Computed values

Crystal  Symmetry  System  Theory  Remark  Result
ordered Hf2Sn0.5Ge0.5  P4/mcc  -  r2SCAN+D3(BJ)-ATM  -  density of states within about 0.4 eV of the Fermi level 0.406 states/eV per atom
CrTi2Te4(1 1 0) surface  C2/m  7.2 Å film  DFT-PBEsol  -  surface energy 0.71 J/m2
ordered Mg0.5Zn0.5Se(1 0 0) surface  Pmn2_1  10.2 Å film  DFT-r2SCAN  -  calculated smallest direct gap 2.850 eV
K2MgH4(0 0 1) surface  I4/mmm  13.4 Å film  TASK  -  ionization energy 3.68 eV
ordered Ga0.2Al0.8P0.4Sb0.6  Imm2  neutral antisite Ga on the Al sublattice (Ga_Al) (next to 1 P and 3 Sb), 30-atom cell, from the pure elements  PET-OMat-S+D3(BJ) (machine-learned potential)  -  formation energy 0.06 eV
Cu4NiAgAl6  I4/mmm  -  PET-OMat-S (machine-learned potential)  -  volume 13.5 Å³/atom
K2NiO2  I4/mmm  (110) surface, 8.3 Å film  DFT-PBEsol  -  ionization energy 4.02 eV
ordered In2S1.5Se1.5  C2  -  DFT-PBEsol  without LO-TO splitting  highest zone-center phonon frequency 295 cm-1